DFT results

orthorhombic Ca3MgZn3 intermetallic (Imm2, No. 44) | WC | energy of formation: -0.13 eV per atom